When K2FeAuF6 in Fm-3m (transition: Néel) is calculated with r2SCAN+U fit to orders, mean field, the T_N^MF (total-energy mapping) is 57 K.